Calculated properties

At the DFT (PBEsol) level, MnW5 (Cmmm) (spins alternating (010) planes) shows a density of 18.03 g/cc and an average distance from each atom to its closest neighbor of 2.652 angstrom. At the r2SCAN meta-GGA level, FeCu7 (Fm-3m) (remark: not the ground state) shows a density of 8.938 g/cc, an average distance from each atom to its closest neighbor of 2.543 angstrom, a cell parameter a of 7.192 angstrom and a mean bond length between the Fe site and its 12 nearest neighbours of 2.543 angstrom. According to r2SCAN+D3(BJ), triclinic C12H11Cl3CoN6 (P-1, No. 2) (at 1 GPa) has a density of 1.859 g/cc, an average distance from each atom to its closest neighbor of 1.247 angstrom and a volume change of -6.078 %. At the r2SCAN meta-GGA level, tetragonal Cs2IrCl2Br4 (I4/mmm, No. 139) shows a density of 4.742 g/cc, an average distance from each atom to its closest neighbor of 2.712 angstrom, a cell parameter a of 7.356 angstrom, a unit cell dimension c of 10.98 angstrom and a mean bond length between the Ir site and its 6 nearest neighbours of 2.442 angstrom. According to r2SCAN meta-GGA, tetragonal Hf8Ni intermetallic (I4/mmm, No. 139) has a density of 13.30 g/cc, an average distance from each atom to its closest neighbor of 2.922 angstrom, a cell parameter a of 10.69 angstrom, a unit cell dimension c of 3.248 angstrom and a mean bond length between the Hf site and its 14 nearest neighbours of 3.206 angstrom. According to r2SCAN meta-GGA, orthorhombic Hf3GeO8 (Cmmm, No. 65) has a density of 9.819 g/cc, an average distance from each atom to its closest neighbor of 2.127 angstrom, a cell parameter a of 7.070 angstrom, a cell parameter along the b axis of 9.993 angstrom, a unit cell dimension c of 3.524 angstrom and a mean bond length between the Ge site and its 8 nearest neighbours of 2.110 angstrom. According to r2SCAN meta-GGA, tetragonal Ta4FeCu3 intermetallic (P4/mmm, No. 123) has a density of 13.78 g/cc, an average distance from each atom to its closest neighbor of 2.681 angstrom, a cell parameter a of 2.826 angstrom, a unit cell dimension c of 14.64 angstrom and a first-shell ⟨d⟩ at the Ta site of 2.809 angstrom. According to r2SCAN meta-GGA, tetragonal Au3Hg4 intermetallic (I4/mmm, No. 139) has a density of 15.69 g/cc, an average distance from each atom to its closest neighbor of 2.838 angstrom, a cell parameter a of 3.838 angstrom, a unit cell dimension c of 20.03 angstrom and a mean bond length between the Hg site and its 12 nearest neighbours of 3.164 angstrom. At the r2SCAN meta-GGA level, orthorhombic Rh5Ni intermetallic (Cmmm, No. 65) shows a density of 11.97 g/cc, an average distance from each atom to its closest neighbor of 2.638 angstrom, a cell parameter a of 3.763 angstrom, a cell parameter along the b axis of 11.28 angstrom, a unit cell dimension c of 3.747 angstrom and a mean bond length between the Ni site and its 12 nearest neighbours of 2.651 angstrom. According to r2SCAN meta-GGA, tetragonal cadmium manganese silicide CdMnSi (P4/nmm, No. 129) (remark: not the ground state) has a density of 6.325 g/cc, an average distance from each atom to its closest neighbor of 2.554 angstrom, a cell parameter a of 4.053 angstrom, a unit cell dimension c of 6.246 angstrom and a mean bond length between the Cd site and its 9 nearest neighbours of 2.909 angstrom. According to r2SCAN meta-GGA, Rh3Ir5 (I-4m2) (remark: doubtful) has a density of 18.71 g/cc. At the r2SCAN meta-GGA level, trigonal PbZnSeTe (P3m1, No. 156) shows a density of 6.075 g/cc, an average distance from each atom to its closest neighbor of 2.688 angstrom, a cell parameter a of 4.141 angstrom, a unit cell dimension c of 8.819 angstrom and a mean bond length between the Zn site and its 4 nearest neighbours of 2.557 angstrom. According to r2SCAN meta-GGA, trigonal AlB2N2P (P3m1, No. 156) has a density of 3.161 g/cc, an average distance from each atom to its closest neighbor of 1.747 angstrom, a cell parameter a of 2.987 angstrom, a unit cell dimension c of 7.316 angstrom and a mean bond length between the P site and its 4 nearest neighbours of 1.899 angstrom. At the r2SCAN meta-GGA level, trigonal Al5RhPt2 intermetallic (P3m1, No. 156) shows a density of 8.611 g/cc, an average distance from each atom to its closest neighbor of 2.555 angstrom, a cell parameter a of 2.892 angstrom, a unit cell dimension c of 16.72 angstrom and a mean bond length between the Al site and its 12 nearest neighbours of 2.790 angstrom. According to DFT (PBEsol), cubic CoCu intermetallic (Pm-3m, No. 221) has a density of 9.359 g/cc, an average distance from each atom to its closest neighbor of 2.417 angstrom, a cell parameter a of 2.791 angstrom and a shortest distance between copper and a neighbouring atom of 2.417 angstrom. At the r2SCAN meta-GGA level, tetragonal Ta5Cr4Mo intermetallic (P4/mmm, No. 123) shows a density of 13.33 g/cc, an average distance from each atom to its closest neighbor of 2.685 angstrom, a cell parameter a of 3.111 angstrom, a unit cell dimension c of 15.55 angstrom and a mean bond length between the Cr site and its 8 nearest neighbours of 2.680 angstrom. At the HSE06 hybrid DFT level, cubic cesium palladium hydride Cs2PdH6 (Fm-3m, No. 225) shows a density of 3.399 g/cc, an average distance from each atom to its closest neighbor of 1.988 angstrom, a cell parameter a of 9.042 angstrom and a mean bond length between the Cs site and its 12 nearest neighbours of 3.259 angstrom. At the HSE06 hybrid DFT level, orthorhombic Ag2MgGeS2Se2 (Fmm2, No. 42) shows a density of 4.572 g/cc, an average distance from each atom to its closest neighbor of 2.382 angstrom, a cell parameter a of 7.939 angstrom, a cell parameter along the b axis of 8.151 angstrom, a unit cell dimension c of 12.00 angstrom and a mean bond length between the Mg site and its 4 nearest neighbours of 2.551 angstrom. At the DFT (PBEsol) level, tetragonal barium cadmium bismuth bromide BaCdBiBr (P4/nmm, No. 129) shows a density of 7.145 g/cc, an average distance from each atom to its closest neighbor of 3.128 angstrom, a cell parameter a of 4.940 angstrom, a unit cell dimension c of 10.26 angstrom and a mean bond length between the Br site and its 4 nearest neighbours of 3.206 angstrom. According to DFT (PBEsol), orthorhombic NbCu2Al6 intermetallic (Fmmm, No. 69) has a density of 4.747 g/cc, an average distance from each atom to its closest neighbor of 2.596 angstrom, a cell parameter a of 4.356 angstrom, a cell parameter along the b axis of 9.226 angstrom, a unit cell dimension c of 13.30 angstrom and a mean bond length between the Cu site and its 14 nearest neighbours of 2.871 angstrom. At the DFT (PBEsol) level, W2RuB2 (P4/mbm) shows a density of 14.72 g/cc, an average distance from each atom to its closest neighbor of 2.150 angstrom, a cell parameter a of 5.549 angstrom, a unit cell dimension c of 3.594 angstrom and a mean bond length between the Ru site and its 4 nearest neighbours of 2.222 angstrom. According to HSE06+D3, monoclinic GaSCl (P21/m, No. 11) has a density of 2.953 g/cc, an average distance from each atom to its closest neighbor of 2.183 angstrom, a cell parameter a of 5.583 angstrom, a cell parameter along the b axis of 3.663 angstrom, a unit cell dimension c of 7.547 angstrom and a conventional-cell β of 90.48 deg. At the DFT (PBEsol) level, hexagonal UPt2Al3 intermetallic (P6/mmm, No. 191) (remark: not the ground state) shows a density of 11.50 g/cc, an average distance from each atom to its closest neighbor of 2.675 angstrom, a cell parameter a of 5.310 angstrom, a unit cell dimension c of 4.193 angstrom and a mean bond length between the Pt site and its 6 nearest neighbours of 2.597 angstrom. At the DFT (PBEsol) level, trigonal Ce2NOCl (P3m1, No. 156) shows a density of 6.163 g/cc, an average distance from each atom to its closest neighbor of 2.441 angstrom, a cell parameter a of 3.923 angstrom, a unit cell dimension c of 6.987 angstrom and a mean bond length between the Ce site and its 4 nearest neighbours of 2.312 angstrom.